Q: What does r²SCAN on r²SCAN+rVV10 geometries give for a W atom (in C10H24N3W; bonded to 3 N, and to Mo of the surface) of reacted W(NtBu)2(NMe2)2 (split into C10H24N3W (on Mo) and C2H6N (on Mo)) on bare Mo(110) (coverage 0.65 per nm²) (remark: other products may be lower)?
A: The ground-state Bader charge of W is 1.44 e, the Bader charge on W in the core-hole state, including the charge of the hole is 1.02 e and the ΔN_Bader of the adsorbate (core-hole state minus ground state, overestimates charge transfer) is 1.14.

Task: estimate the r²SCAN+rVV10 result for a gain peak (mostly the N-H stretch of hydrogen-bonded NH bonded to three Al) in the infrared difference spectrum (after less before, reacting groups only, field normal to the surface, 20 cm-1 line width) of the step O-H* + HfCl4 → O-HfCl3* + HCl on (10-10) face of AlN whose topmost Al atoms each carry one OH and whose topmost N atoms each carry one H (0.9 nm² surface cell) (remark: the product may have lower forms).
Answer: wave number (harmonic) 3279 cm-1

Task: estimate the ωB97M-V/SMD//B3LYP-D4 result for the aqueous cleavage of the Si-O bond of Si(OH)3-OAs(OH)2 (a cluster model of arsenic-doped oxide) by HF2⁻ with NH4⁺ (associative mechanism, 3 additional explicit waters, preformed etchant complex at 1 mol/L) (remark: this method missed its lab check).
Answer: ΔG‡ at 25 °C (maximum rise in G from the reactants or any prior minimum) 45.4 kJ mol⁻¹ and lg(k/s⁻¹) per bond from Eyring theory at 25 °C and c(preassociated etchant) = 1 mol/L 4.8

Q: What does r²SCAN ΔSCF on r²SCAN+rVV10 geometries give for a C atom (bonded to H and 2 C; C-C 1.34 to 1.48 Å; one of 2 alike) of intact adsorbed aniline on Si(111)-2×2 with adatoms plus rest atoms, clean (surface coverage 0.65 nm⁻²) (remark: not checked against measurements; the real surface's full reconstruction is left out; less sure, as electrons probably drifted into a level that the hole pulls down)?
A: The C 1s binding energy shift referenced to the C bonded to H and 2 C in gas-phase C6H5NH2, average of 2 such atoms is -1.04 eV and the final-state (screening) part of the C 1s shift (relative to C bonded to H and 2 C in gaseous aniline, a mean over 2 such atoms) is -2.02 eV.

Task: estimate the HSE06-D3(BJ)//r²SCAN+rVV10 with a ωB97M-V cluster correction result for the etch step (*Ge)(*GeH)GeF2 → the surface without it + GeF2(g) (GeF2 leaving; once the site has reacted with 1 HF) on H/Ge(110) at a coverage of one H on every top-layer Ge atom (cell area 1.36 nm²) (remark: not checked against measurements).
Answer: ΔE_rxn to the adsorbed (pre-desorption) products 0.76 eV

Task: estimate the rev-vdW-DF2 on r²SCAN+rVV10 geometries result for the reaction Al-O + NH3 → Al-NH2 + H-O of one molecule with one Al-O bond in non-crystalline Al3O3N (attack on Al bonded to 4 O and 1 N, at one 1.98 Å bond chosen for a low-energy TS, the leaving O linking 3 Al with angles of 89° and 138° to that bond) (remark: barely checked against measurements; a learned potential made the glass; other bonds change too; probably about 0.2 eV too low, to judge by coupled cluster on molecules; the search is unsure in glasses with a metal; includes the molecule's move from another atom, where it may react more easily; the attacked bond doesn't fully break; a higher saddle may lie on the way).
Answer: energy barrier relative to the most stable pre-reaction complex at the bond 0.63 eV

Task: estimate the HSE06 result for Ca on Hf's site next to Nb on Hf's site in monoclinic HfO2 (P21/c) (charge -2, spin 1/2, about C1 symmetry, nucleus: Ca with 7 O at 2.21 to 2.41 Å, part of the defect, 3.26 Å from the atom with the most spin) (remark: the isotropic part lacks core polarization).
Answer: principal ⁴³Ca hyperfine coupling smallest in magnitude -0.34 MHz, principal ⁴³Ca hyperfine coupling of middle magnitude -0.37 MHz and Ca-43 hyperfine principal value with the largest modulus -0.82 MHz

Task: estimate the r²SCAN+rVV10 result for the reaction B(CH3)3(g) → B(CH3)2* + CH3* (dissociative adsorption) at the two atoms of one dimer (bare Si and bare Si) on 2×1-reconstructed 3C-SiC(001) surface, otherwise fully H-terminated (1.52 nm² supercell).
Answer: R(B-Si) in the transition-state geometry, new bond 2.89 Å, R(C-Si) in the transition-state geometry, new bond 2.54 Å, TS bond length of the B–C bond that is cleaved 1.61 Å and lower bound on the imaginary frequency of the transition state 50 cm-1

Q: What does LC-ωPBE-D3(BJ)/SMD//B3LYP-D4 with no outer waters give for the aqueous equilibrium [Ge(OH)6]²⁻ + C4H6O5 ⇌ [Ge(C4H3O5)(OH)3]²⁻ + 3 H2O (ligand, in any protonation state: L-malate) (remark: not checked against measurements, and ωB97M-V/SMD's mean absolute error on binding constants is 9.3 log units)?
A: The log K at 25 °C is 27.4.

Q: What does r2SCAN give for an O atom (neighbours Ga at 1.88 Å (which has 3 O), Ga at 1.96 Å (5 O), Ga at 2.13 Å (6 O), In at 2.30 Å (6 O); 3.51 Å from the defect) at an O vacancy holding one H (charge 0; as H on metal; the missing O was bonded to 1 In and 2 Ga; nearest metals Ga at 1.8 Å, Ga at 1.9 Å, In at 2.5 Å, In at 3.3 Å and Ga at 3.4 Å) in indium gallium oxide (amorphous, 1 In per 2 Ga) (remark: a learned potential made the glass; this form is never the stable one in HSE06)?
A: The s-channel spin population in the atom's projector augmented-wave sphere is 0.006 electrons and the p-orbital spin population in the atom's PAW sphere is 0.047 electrons.

Q: What does r2SCAN give for NiAl3 (Pnma) (cementite-type structure, axes c < a < b, in tension along [100], other stresses relaxed)?
A: The volume change at 1% tensile strain is 0.5 %, the volume change at 2.5% tensile strain is 1.2 %, the volume change at 5% tensile strain is 2.5 %, the volume change at 7.5% tensile strain is 3.7 %, the volume change at 10% tensile strain is 4.7 % and the volume change at 12.5% tensile strain is 5.5 %.

Task: estimate the r²SCAN on r²SCAN+rVV10 geometries result for a Si atom (in C8H23N2Si; bonded to 2 H and 2 N, and to O of the surface) of reacted SiH2(NEt2)2 (turned into C8H23N2Si (with H from the slab, on Ga and O)) on a-InGaZnO4 with OH coverage of 6.9 nm⁻² (surface coverage 0.43 nm⁻²) (remark: one small patch, and a learned potential made the glass; the surface is metastable, as it has a lower form; other products may be lower).
Answer: ground-state Bader charge of Si 2.88 e, Bader charge on Si in the core-hole state, including the charge of the hole 2.40 e and ΔN_Bader of the adsorbate (core-hole state minus ground state, overestimates charge transfer) 0.30

Q: What does PBEsol on r²SCAN geometries give for interstitial H (3.3 Å into the electrode from the electrode's outer plane; nearest its centre are H at 0.0 Å, Mo at 1.8 Å and Mo at 1.8 Å) in a stack of monoclinic HfO2(010) between Mo(110) electrodes with 5.6 more O per nm² (remark: atoms' shifts narrowly missed their lab check; one small model of the interface)?
A: The defect-induced initial-state Mo 3d binding-energy shift averaged over 3 atoms 1.8 Å from the defect center is 0.03 eV, the defect-induced initial-state Mo 3d core-level shift for one atom 1.9 Å from the defect center is 0.05 eV, the defect-induced initial-state Mo 3d core-level shift for one atom 2.7 Å from the defect center is 0.04 eV, the defect-induced initial-state Mo 3d core-level shift for one atom 2.8 Å from the defect center is 0.04 eV, the defect-induced initial-state Mo 3d core-level shift for one atom 2.9 Å from the defect center is 0.03 eV and the defect-induced initial-state Mo 3d core-level shift for one atom 3.0 Å from the defect center is 0.03 eV.

Q: What does r²SCAN with HSE06 band edges give for Fe on the Al site in cubic InAl3As4 (#215) (chemically ordered alloy, growth conditions giving the lowest formation energy, Δμ(Fe) = -0.04 eV, Δμ(Al) = -1.07 eV with respect to elemental Fe and Al) (remark: not converged with the cell's size; not checked against measurements)?
A: The formation energy at the VBM for charge state +1 is 1.00 eV.

Task: estimate the r²SCAN+rVV10 result for single-layer HfS2 stacked on polar single-layer CuGaP2Se6 (polar layer strained into a √3×√3 on 1×1 coincidence cell at 30° rotation, with both its copper side and its dipole facing HfS2) (remark: not checked against measurements).
Answer: ΔE_v (HfS2 edge minus polar-layer edge) -1.086 eV, valence band maximum of HfS2 relative to the vacuum level below the polar layer -6.997 eV, ΔE_C (HfS2 − polar layer) -0.774 eV and conduction-band minimum (CBM) energy of HfS2, with the vacuum level below the polar layer set to zero -5.375 eV

Q: What does r²SCAN+rVV10 give for the reaction Sn(N2H4)2* + 4 F* → Sn vacancy + SnF4(N2H4)2(g) at a top Sn atom (originally bonded to 5 O and 1 F) on fluorinated (110) face of rutile-phase SnO2 carrying 9.3 fluorine atoms per square nanometer (1.29 nm² supercell) (remark: not checked against measurements; a state may be metastable; sensitive to the slab's thickness)?
A: The etch product desorption energy is 4.13 eV.

Task: estimate the optB86b-vdW on r²SCAN geometries result for Re diffusion via vacancies in cubic HfC (#225) (substitutional on the Hf site, paired with V_Hf) (remark: not checked against measurements; a lower path may be missing; activation energies built on it missed their lab check).
Answer: activation energy for migration in three dimensions 5.24 eV and maximum saddle-point energy of the dopant-moving jumps, with the lowest dopant–vacancy pair as zero 5.14 eV

Task: estimate the r2SCAN result for a substitutional Y impurity in hexagonal Zr (#194) (remark: not checked against measurements).
Answer: dissolution energy of Y, referenced to bulk Y 0.27 eV

Q: What does HSE06 on r²SCAN geometries give for an O atom (of a hydroxyl; neighbours Ga at 1.88 Å (which has 5 O), Zn at 2.01 Å (5 O); H at 0.972 Å; 0.97 Å from the defect) at interstitial H (charge -1; as a hydroxyl; nearest metals Ga at 2.4 Å, Zn at 2.5 Å, Zn at 2.7 Å, Ga at 3.2 Å and Ga at 3.2 Å) in gallium zinc oxide (amorphous, 2 Ga per 1 Zn) (remark: such values missed their lab check; a learned potential made the glass; metals trap two of the electrons; the sign means little, as η is near 1)?
A: The NQCC C_Q for ¹⁷O is -6.15 MHz and the electric field gradient asymmetry parameter is 0.93.

Task: estimate the r²SCAN ΔSCF on r²SCAN+rVV10 geometries result for a surface Ti atom (bonded to 5 O, and to Cl of the adsorbate; 0.8 Å below the adsorbate-free surface's top heavy atom; one of 2 alike) beside intact adsorbed SiHCl3 on bare anatase TiO2(101) (coverage 0.86 per nm²) (remark: its lab check passed, but had no case like this; its calibration, in a metal, may not carry over; at best metastable, as a reacted form is lower; less sure for a transition metal in a compound).
Answer: Ti 2p3/2 core ionization energy (relative to the vacuum level of the surface with no adsorbate, calibrated using one experimental peak) 463.29 eV

Q: What does rev-vdW-DF2 with HSE06 band edges give for Er on the Ga site in cubic GaAl3P4 (#215) (ordered alloy, chemical potentials referenced to the elemental phases) (remark: the guest's 4f shell is frozen; not checked against measurements)?
A: The ΔH_f (E_F = E_VBM + E_g/2) is -0.21 eV and the q minimizing the formation energy E_f(q) at E_F = E_g/2 above the VBM is 0.00 e.

Task: estimate the HSE06 result for Si on the B site neighboring C on the B site in hexagonal BN (at the measured lattice, charge +1, spin 1/2, about C1 symmetry, nucleus: B with 3 N at 1.41 to 1.51 Å, 2.62 Å from the atom with the most spin) (remark: in a test radical the isotropic part was over 25% off the all-electron value).
Answer: smallest-magnitude principal value of the ¹¹B hyperfine tensor -1.13 MHz, principal ¹¹B hyperfine coupling constant with the second-largest absolute value -2.33 MHz, boron-11 HFC principal value (largest in magnitude) -3.57 MHz and core-polarization correction to the ¹¹B Fermi-contact hyperfine coupling -0.21 MHz

Q: What does r²SCAN ΔSCF on r²SCAN+rVV10 geometries give for a C atom (bonded to 3 H and N; one of 8 alike) of intact adsorbed Hf(NMe2)4 on clean c-TaN(100) with a distorted structure (surface coverage 0.65 nm⁻²) (remark: not checked against measurements; the thin slab distorts; the surface is metastable, as it has a lower form; the slab is probably too thin, so it may be 0.4 eV off)?
A: The initial-state part of the C 1s shift (relative to C bonded to 3 H and N in gaseous Hf(NMe2)4, a mean over 8 such atoms, after adding the adsorbate-free surface's work function) is 0.92 eV.

Task: estimate the r²SCAN+rVV10 result for one CO2 molecule in non-crystalline SiCN hydrogenated to 39 at.% H (cell formula Si36N22C28H54) (at one cell's bottleneck, in a ring of 14 Si, 8 C and 6 N atoms, centred 1.98 Å from the nearest atom of the undisturbed glass, closest contact O to H 2.27 Å, at the transition state) (remark: the glass is a bond-switching model; for the intact gas, which may also react with the glass).
Answer: 7th highest harmonic frequency of the guest (host atoms fixed) 130 cm-1 and 8th highest harmonic frequency of the guest (host atoms fixed) 50 cm-1